Simulation summary

Q: What does r²SCAN-D4//ωB97X-D3(BJ) give for a gas-phase ligand-exchange intermediate (reactants Rh(CH₂CHCH₂)₃ + BH₃, products RhH(CH₂CHCH₂)₂ + BH₂CH₂CHCH₂) (singlet state, old and new bonds both present) (remark: not checked against measurements)?
A: The enthalpy change from the free reactants at 298 K is -116.8 kJ mol⁻¹.

Task: estimate the ωB97M-V//ωB97X-D3(BJ) result for the metathesis reaction TaBr₅ + Si₂H₆ → TaHBr₄ + SiH₃SiH₂Br in the gas phase (remark: not checked against measurements).
Answer: ΔrH(298 K) 22.4 kJ mol⁻¹, reaction Gibbs free energy (T = 100 °C, p = 1 bar) 11.4 kJ mol⁻¹, reaction Gibbs free energy (T = 200 °C, p = 1 bar) 8.5 kJ mol⁻¹, reaction Gibbs free energy (T = 300 °C, p = 1 bar) 5.7 kJ mol⁻¹ and reaction Gibbs free energy (T = 400 °C, p = 1 bar) 2.8 kJ mol⁻¹

Q: What does PBEsol on HSE06 geometries give for the Sn_Si–Fᵢ pair in α-quartz silica (charge 0, spin 1/2, about C1 symmetry, nucleus: Si with 4 O at 1.60 to 1.62 Å, 3.98 Å from the atom with the most spin) (remark: HSE06, which gave the structure, may spread the hole too far)?
A: The spin density integrated over the atom's Voronoi cell is 0.000 electrons.

Q: What does RPBE//rev-vdW-DF2 give for BC on Al-terminated Al₃Ti(110) (remark: the same calculation in rev-vdW-DF2 missed its lab check)?
A: The formation energy referenced to gas-phase BH₃, CH₄ and H₂ is 1.29 eV.

Task: estimate the DFT-r2SCAN result for an O atom (bonded to 1 In, 2 Ga and 1 Zn; 3.75 Å from the defect) at an O vacancy holding one H (charge -1; as H on metal; the missing O was bonded to 2 In, 1 Ga and 1 Zn; nearest metals In at 2.0 Å, In at 2.2 Å, Ga at 2.2 Å, Zn at 2.3 Å and Ga at 3.5 Å) in amorphous mixed oxide of indium, gallium and zinc in the atomic proportions 1:3:2 (remark: such values missed their lab check; a learned potential made the glass; metals trap two of the electrons, and in HSE06 such forms are almost never as stable as charge +1).
Answer: oxygen-17 quadrupolar coupling C_Q -2.43 MHz and asymmetry ηQ of the quadrupole coupling tensor 0.70

Q: What does DFT-r2SCAN give for the Hᵢ–Hᵢ pair in zircon (ZrSiO₄) (energetically preferred configuration in each charge state) (remark: not checked against measurements)?
A: The defect relaxation volume for q = 0 is 3.5 Å^3, the slope of the defect formation energy versus biaxial strain in the (001) plane (tensile positive) for charge state 0 is -109 meV/% and the dE_f/dε (uniaxial stress ∥ [100], tensile ε > 0, q = 0) is -52 meV/%.

Q: What does r²SCAN+rVV10 give for the reaction Ge-H* + Ge2H6 → Ge-GeH2(GeH3)* + H2 on Si0.5Ge0.5(100)-(2×1), with one H on each dimer atom (1.22 nm² cell) (remark: not checked against measurements; one random arrangement of the alloy)?
A: The reaction energy with the products still adsorbed, referenced to the separated reactants is -0.61 eV, the ΔEr for non-interacting reactants going to non-interacting products is -0.56 eV and the desorption energy E_des of the gas-phase product is 0.05 eV.

Q: What does RPBE//rev-vdW-DF2 give for the elementary step HCN* → CH* + N* on the Si-terminated (011) surface of MnP-type RhSi (axes b < a < c)?
A: The activation barrier relative to the adsorbed reactant is 2.44 eV and the TS energy vs. gas-phase reactant is 1.97 eV.

Q: What does r²SCAN+rVV10 give for substitutional La on the Hf site with a paired O vacancy at the 180° domain boundary on the (100) plane in polar Pca2₁ HfO₂ (same sign of tetragonal distortion in both domains, no polar-layer offset, defect of charge +1 at fractional coordinates (0, 0, 0) and (0.25, -0.25, -0.25) of the paraelectric parent, 3-coordinated oxygen site, wall area 51 Å² per defect) (remark: not checked against measurements; uncorrected for its images' field, which can attract the wall)?
A: The magnitude of the defect energy difference between the two domains is 0.956 eV.

Task: estimate the r²SCAN+rVV10 result for pseudomorphic Ru/Ni(100) (remark: this method missed its lab check on wetting).
Answer: layer 1 addition energy per atom, relative to the equilibrium bulk metal (negative: wets) 0.60 eV, layer 2 addition energy per atom, relative to the equilibrium bulk metal 0.72 eV, layer 3 addition energy per atom, relative to the equilibrium bulk metal 0.51 eV, formation energy of the first monolayer per unit area, from the bulk metal and the bare substrate 1.61 J m-2, average energy per atom to desorb the whole first monolayer as free atoms 6.07 eV and energy per atom to bury the first monolayer beneath the top substrate layer -0.01 eV

Task: estimate the harmonic transition-state theory on r²SCAN+rVV10//rev-vdW-DF2 result for CH₃NH₂* → CH₃* + NH₂* on the N-terminated ε-TaN(101̄1) surface (remark: the same calculation in rev-vdW-DF2 missed its lab check on barriers).
Answer: log10 k_fwd (s⁻¹) at 200 °C -4.3, log10 k_fwd (s⁻¹) at 300 °C -1.3, log10 k_fwd (s⁻¹) at 400 °C 0.8, log₁₀(k_−1/s⁻¹), reverse step, per site with θ = 1 for each reacting adsorbate, T = 300 °C -16.4 and log10 of the reactive sticking coefficient at 300 °C -0.7

Task: estimate the r²SCAN-D4//ωB97X-D3(BJ) result for the gas-phase ion-pair formation e⁻ + AsH2(NHtBu) → AsH2⁻ + NHtBu⁺ (rearranged) + e⁻ (remark: not checked against measurements).
Answer: 0 K thermochemical threshold energy 6.16 eV

Task: estimate the HSE06 on r²SCAN geometries result for Y substituting for Al at the I2 intrinsic stacking fault on (0001) in aluminum nitride (P6₃mc) (in the q = 0 charge state) (remark: not checked against measurements).
Answer: segregation energy at the site closest to the fault plane (negative = bound) 0.062 eV and E_seg at the most stable site near the fault, negative for binding -0.052 eV

Task: estimate the transition-state theory on rev-vdW-DF2//r²SCAN+rVV10 result for the reaction [C4H6O2]H* + RuO4 → [C4H6O2]ORuO2(OH)* at a full inhibitor layer of butanoic acid (bound by nPrCOOH → C4H7O2* + ½ H2; 6.1 per nm²) on bare Cu(111) surface (1.48 nm² slab cell, gas phase at 10 Pa) (remark: not checked against measurements; an unconfirmed saddle; with estimated vibrations).
Answer: log10 of the backward rate constant (s⁻¹) at 250 °C -5.0 and lg of the reactive collision probability at the surface at 250 °C -10.6

Task: estimate the ωB97M-V without VV10//ωB97X-D3(BJ) result for gaseous CoCl2(OMe2) (name: dichloro(dimethyl ether)cobalt).
Answer: dipole moment 5.85 D

Q: What does r²SCAN molecular dynamics give for the recoil ejection of SiH2 from the surface of Si(111), with one H on each top Si atom, then modified (added H: 3.5 per nm²) (T = 0 K, supercell area 1.15 nm², one trajectory following a 6.554 eV outward normal recoil of the whole SiH₂ species, with its Si atom 0.94 Å deeper than the topmost atom and 2 Si–Si bonds to the surface)?
A: The vertical displacement of SiH₂ at 8.37 fs is 0.53 Å, the vertical displacement of SiH₂ at 17.48 fs is 1.04 Å, the vertical displacement of SiH₂ at 28.77 fs is 1.56 Å, the vertical displacement of SiH₂ at 43.73 fs is 2.04 Å, the vertical displacement of SiH₂ at 65.55 fs is 2.52 Å and the vertical displacement of SiH₂ at 94.15 fs is 3.03 Å.

Task: estimate the optB88-vdW//rev-vdW-DF2 result for HCOOH adsorbed on Ru(0001) already carrying 9.8 CO adsorbates per square nanometre (surface cell area 1.02 nm²) (remark: the same calculation in rev-vdW-DF2 missed its lab check on clean surfaces).
Answer: adsorption energy, with more negative values meaning stronger binding -1.27 eV and change in E_ads with respect to the pristine surface (positive = less strongly bound) -0.41 eV

Q: What does HSE06 on r²SCAN+rVV10 geometries give for oxygen-deficient brookite TiO₂ with 1 O vacancy and 2 Ti-site La per 8 f.u. (space group P1, fully optimized lattice, most stable atomic arrangement found) (remark: not checked against measurements; the brookite cell is probably only metastable; the brookite cell is partly reconstructed; the brookite cell's phonons weren't tested)?
A: The theoretical bandgap energy is 4.44 eV.

Task: estimate the LAK result for V₅SiB₂ (I4/mcm) (structure optimized with r2SCAN).
Answer: Fermi velocity averaged over the Fermi surface 3.41 ×10⁵ m/s

Q: What does PBEsol on r²SCAN geometries give for Al on Zr's site (3.1 Å into the orthorhombic Hf0.5Zr0.5O2 from the electrode's outer plane that the polarization points towards; nearest its centre are Al at 0.0 Å, O at 1.8 Å and O at 1.8 Å) in a stack of W(001)/orthorhombic Hf₀.₅Zr₀.₅O₂/W(001) stack with 6.0 extra O atoms per nm² (remark: atoms' shifts narrowly missed their lab check; one small model of the interface; the stack has a lower, rebuilt form)?
A: The defect-induced initial-state O 1s CLS of a single atom at 3.0 Å from the centre of the defect is -0.14 eV, the defect-induced chemical shift of the tungsten 4f binding energy (initial state, one atom, lower-valued of 2 environments at 3.3 Å from the defect centre) is 0.21 eV, the initial-state W 4f core-level shift (CLS) in binding energy due to the defect for a single atom at 3.3 Å from its centre (higher in value of 2 inequivalent sites there) is 0.30 eV, the defect-induced initial-state Hf 4f CLS of a single atom at 3.3 Å from the centre of the defect is -0.06 eV, the defect-induced initial-state Hf 4f CLS of a single atom at 3.4 Å from the centre of the defect is -0.07 eV and the defect-induced chemical shift of the zirconium 3d binding energy (initial state, one atom, lower-valued of 2 environments at 3.5 Å from the defect centre) is 0.17 eV.

Q: What does ωB97M-V//ωB97X-D3(BJ) give for gaseous SiCl2 (name: silicon dichloride)?
A: The energy of the optimised cation relative to the vertically ionised molecule is -0.46 eV and the E(anion, optimized) − E(anion, neutral geometry) is -0.27 eV.

Task: estimate the HSE06 on r²SCAN geometries result for an O atom (bonded to 3 In; 3.23 Å from the defect) at an O vacancy (charge 0; the missing O was bonded to 1 In and 2 Ga; nearest metals Ga at 1.5 Å, In at 1.9 Å, Ga at 2.4 Å, Ga at 2.7 Å and Ga at 3.5 Å) in amorphous In-Ga-O with In:Ga = 3:1 (remark: such values missed their lab check; a learned potential made the glass).
Answer: oxygen-17 quadrupolar coupling C_Q 6.12 MHz

Task: estimate the r²SCAN+rVV10//rev-vdW-DF2 result for the reaction HCl* → Cl* + H* on Al-terminated θ-CuAl2(001) precovered with 5.5 Cl per nm² (surface cell area 1.46 nm²) (remark: the same calculation in rev-vdW-DF2 missed its lab check on clean surfaces' barriers; any barrier to entering the layer is left out).
Answer: TS energy vs. gas-phase reactant 0.19 eV

Q: What does HSE06 on r²SCAN geometries give for an O vacancy (charge +1; the missing O was bonded to 3 In; nearest metals In at 2.1 Å, In at 2.2 Å, In at 2.6 Å, In at 3.3 Å and Zn at 3.5 Å) in amorphous In-Ga-Zn oxide (In:Ga:Zn = 2:1:2) (remark: not checked against measurements; a learned potential made the glass; this form is never the stable one in HSE06)?
A: The In, Ga and H hyperfine-induced ESR width (SD of the full spectrum about its centre) is 339.0 mT, the standard deviation of the full EPR spectrum due to In, Ga and H hyperfine splittings excluding the largest-contributing nucleus is 46.0 mT and the spin delocalization (participation ratio, fraction of the ~160-atom cell) is 0.039.

Task: estimate the scalar-relativistic PBE0 result for an isolated pair of neutral Cd and Ir atoms (lowest electronic state found, relative to the separate atoms) (remark: not checked against measurements).
Answer: interaction energy at a separation of 0.4 Å 8176.4 eV, interaction energy at a separation of 0.45 Å 5665.6 eV, interaction energy at a separation of 0.5 Å 4046.9 eV, interaction energy at a separation of 0.6 Å 2216.5 eV, interaction energy at a separation of 0.7 Å 1270.5 eV and interaction energy at a separation of 0.8 Å 743.4 eV

Task: estimate the r²SCAN+rVV10//rev-vdW-DF2 result for CH₃ adsorbed on the Al/Ni-terminated NiAl(110) surface (remark: the same calculation in rev-vdW-DF2 missed its lab check).
Answer: adsorption energy, with more negative values meaning stronger binding -1.69 eV and formation energy (reference species: CH₄(g), H₂(g)) 0.66 eV

Task: estimate the ωB97M-V/C-PCM//B3LYP-D4 result for the attack of HF₂⁻, accompanied by NH₄⁺, that cleaves the Ti–O bond of Ti(OH)₃-OTi(OH)₃ (a molecular model of TiO₂) in water (extra explicit H2O: 3, etchant: 1 mol/L, preassociated, pathway: metal binds incoming ligand first) (remark: this method missed its lab check; includes the metal's uptake of water; the metal may hold too few waters; forms with a further bridge, which can be much lower, were left out).
Answer: relative Gibbs energy of the pre-reactive complex (25 °C, separated reactants as zero) 29.8 kJ mol⁻¹, ΔG_TS1 relative to the sum of the isolated reactants (Ti–F bond making, T = 25 °C) 34.1 kJ mol⁻¹, G_rel of the 1st intermediate (intact bond, new metal-bound group other than H2O, T = 25 °C, referenced to separated reactants) -21.0 kJ mol⁻¹, Gibbs free energy change ΔG on going from the separated reactants to the second TS (Ti–F bond formation) at 25 °C -14.0 kJ mol⁻¹, ΔG of the second intermediate vs. separated reactants (bond intact, new ligand other than H2O on the metal, 25 °C) -54.6 kJ mol⁻¹ and free energy of the third transition state (Ti-O bond breaking) with respect to the isolated reactants at 25 °C -10.8 kJ mol⁻¹

Q: What does r²SCAN+rVV10 give for SiH2(NHtBu)2 adsorbed on β-Si3N4(0001) with 6.0 OH and 6.0 NH per nm² (non-dissociative adsorption, θ = 0.67 nm⁻²) (remark: the surface is metastable, as it has a lower form)?
A: The E_def,surf is 0.27 eV, the adsorbate strain energy (distortion/interaction analysis) is 0.09 eV, the interaction energy (E_int) of the distorted fragments, adsorbate and surface is -1.26 eV and the nonlocal correlation contribution to the adsorption energy (dispersion) is -0.51 eV.

Task: estimate the LAK on r²SCAN geometries result for an O atom (neighbours Ga at 1.80 Å (which has 4 O), Zn at 1.86 Å (3 O), Zn at 1.91 Å (4 O); 2.9 Å from the defect) at interstitial H (charge 0; as H on metal; nearest metals Zn at 1.7 Å, Zn at 2.8 Å, Ga at 3.2 Å, Ga at 3.3 Å and Ga at 3.4 Å) in amorphous Ga-Zn oxide (Ga:Zn = 2:1) (remark: a learned potential made the glass; this form is never the stable one in HSE06).
Answer: ¹⁷O isotropic hyperfine coupling constant -9.4 MHz, ¹⁷O hyperfine principal value (smallest in magnitude) 0.1 MHz, principal ¹⁷O HFCC (middle in magnitude) -0.5 MHz and principal ¹⁷O hyperfine coupling constant of largest magnitude -27.8 MHz

Q: What does HSE06 on r²SCAN geometries give for interstitial Na at the C core of the basal 30° Shockley partial in SiC (P63mc) (4H polytype, Burgers vector 1/3⟨1-100⟩, line along ⟨11-20⟩, glide plane (0001), core structure: glide set, with its core atoms paired along the line, one defect per 12.3 Å of line) (remark: the same calculation in r2SCAN missed its lab check in Si)?
A: The binding energy to the dislocation (positive = attractive) at a Fermi level 0.46 eV above the VBM is 3.17 eV and the binding energy to the dislocation (positive = attractive) at a Fermi level 2.39 eV above the VBM is 3.39 eV.

Task: estimate the RPBE//r²SCAN+rVV10 result for the reaction Hf* + 4 F* + Hacac(g) → HfF3(acac)(g) + HF(g) at the added Hf atom (originally bonded to 6 F) on HfF4(100) with one added HfF4 unit (1.52 nm² cell) (remark: r2SCAN+rVV10 missed its lab check on which materials etch).
Answer: ΔE_rxn per atom removed (overall reaction) -0.07 eV

Q: What does LAK on r²SCAN geometries give for a Ga atom (bonded to 4 O; 3.46 Å from the defect) at an O vacancy (charge +2; the missing O was bonded to 1 In, 1 Ga and 1 Zn; nearest metals In at 2.8 Å, Zn at 2.9 Å, Ga at 3.1 Å, In at 3.3 Å and Ga at 3.5 Å) in amorphous In-Ga-Zn oxide (In:Ga:Zn = 2:3:1) (remark: such values missed their lab check; a learned potential made the glass; includes a lasting rearrangement of the glass)?
A: The gallium-71 quadrupolar coupling C_Q is -10.4 MHz.